DFT results

Within ωB97M(2) with measured sublimation enthalpies and rev-vdW-DF2's formation energy of the solid, the reaction CoCp(CO)2(g) + Si2H6(g) → CoSi2(s) + 5/2 C2H2(g) + 2 CO(g) + 3 H2(g) (remark: the same calculation in ωB97M-V missed its lab check) is found to have a 298 K reaction enthalpy of 5.66 eV.

An O atom (bonded to 1 In, 1 Ga and 1 Zn; 3.10 Å from the defect) at an O vacancy holding two H (charge +2; as one H on metal and a hydroxyl; the missing O was bonded to 2 In and 1 Ga; nearest metals Ga at 1.8 Å, In at 2.3 Å, In at 2.4 Å, Ga at 3.2 Å and In at 3.4 Å) in InGaZnO4 in a low-density amorphous state at 5.24 g/cm³ was studied in LAK on r²SCAN geometries (remark: such values missed their lab check; a learned potential made the glass), where its NQCC C_Q for ¹⁷O equals 5.03 MHz.

the aqueous cleavage of the Si-Si bond of SiH2(OH)-SiH2OH (a cluster model of silicon) by water (3 further explicit waters, in pure water, an alternative to the lowest path found, associative path) was studied in ωB97M-V/SMD//B3LYP-D4 (remark: this method missed its lab check), where its Δ‡G at 25 °C (greatest increase from the reactants or any preceding local minimum) equals 110.1 kJ mol⁻¹.

Within rev-vdW-DF2 on r²SCAN+rVV10 geometries, the reaction Si-O + H2 → Si-H + H-O of one molecule with one Si-O bond in organosilicate glass (SiCOH) with one methyl group to each Si (modelled as Si22C22O33H66) (at one 1.63 Å bond picked for a low product, with the attacked Si bonded to 3 O and 1 C, and the leaving O to 2 Si at an angle of 135° to the bond) (remark: the same calculation in r2SCAN+rVV10 missed its lab check on reaction energies; the glass is a bond-switching model) is found to have an E(product) − E(empty glass) − E(free molecule) of 0.71 eV.

Cl on O's site in amorphous In2O3 (at an O site originally bonded to In at 2.09 Å, In at 2.14 Å, In at 2.17 Å, Fermi level at the conduction band minimum, against ½Cl2 and ½O2) was studied in HISS (remark: a learned potential made the glass; not checked against measurements; one site in one model), where its formation energy in charge state +1 equals 0.70 eV.

Within RPBE//rev-vdW-DF2, the reaction HCN* → CN* + H* on Si-terminated ZrSi2(021) (axes c < a < b) (remark: not checked against measurements) is found to have a ΔE_rxn (species adsorbed separately) of -0.32 eV.

Within r²SCAN+rVV10, a freestanding HfO2 membrane with (101) faces and 8 cation layers, derived from the polar oIII polymorph (Pca2_1) (polar along c, each face carrying 3 HF per 36 Å² surface cell) (remark: not checked against measurements; it may have no barrier to the lower form; only metastable) is found to have a mean cation Bader charge Q_B in cation layer 7 from the positively polarised surface of 2.68 e and a mean cation Bader charge Q_B in cation layer 8 from the positively polarised surface of 2.72 e.

Within r²SCAN with semicore states, a Ga atom (bonded to 4 O at 1.83 to 1.90 Å) (the 3rd highest in coupling of 3 such) in amorphous Ga-Zn oxide (Ga:Zn = 2:1) (defect-free, quenched sample 1) (remark: such values missed their lab check; a learned potential made the glass) is found to have a quadrupole interaction constant C_Q of the ⁷¹Ga nucleus of -22.2 MHz.

Si/Ti-terminated Ti5Si3(0001) with adsorbed CHNH2 was studied in rev-vdW-DF2 (remark: the program warned about an electronic state), where its shortest C-Ti distance (adsorbate C, surface Ti) equals 2.14 Å, its shortest H-Ti distance (adsorbate H, surface Ti) equals 2.02 Å, its shortest N-Ti distance (adsorbate N, surface Ti) equals 2.15 Å, its intramolecular C–H bond length of the adsorbed species equals 1.14 Å, its intramolecular C–N bond length of the adsorbed species equals 1.46 Å and its intramolecular N–H bond length of the adsorbed species equals 1.02 Å.

Within r²SCAN + T-matrix and Boltzmann transport, a substitutional Na impurity at the Al site (Na_{Al}) in alpha-Al2O3 in #167 (defects of charge -2, no scattering by free electrons or holes, mean over crystal directions) (remark: this method missed its lab check on dopants that give free carriers; the defect's scattering is probably a little low) is found to have a defect density threshold for 10% suppression of κ_ph at T = 300 K of 6.5e+19 per cm³.

An ordered monolayer of the phosphonic acid C4H11O3P (R-PO(OH)2 → RPO3H* + H*, R = butyl, H* on a surface anion) on anatase-type TiO2 with a clean exposed (101) plane was studied in rev-vdW-DF2 (remark: not checked against measurements; a small difference, which magnifies errors; at one density or more, protons moved, so the layer isn't quite the equation's product), where its differential reaction energy per molecule from 3.45 to 5.17 molecules/nm² (negative = favorable) equals -1.6 eV.

Within ωB97M-V//PBE0-D3(BJ), the gas-phase reaction MnCp(CO)2(NCMe) → MnCp(CO)2 + MeCN (NCMe: acetonitrile) (remark: this method missed its lab check; unsure, as CCSD(T) disagrees; a ground state's spin is unsure) is found to have a bond-breaking enthalpy at 298 K of 100.6 kJ mol⁻¹, a reaction free energy at 298 K and 1 bar of 49 kJ mol⁻¹, a reaction free energy at 500 K and 1 bar of 13 kJ mol⁻¹ and a reaction free energy at 700 K and 1 bar of -24 kJ mol⁻¹.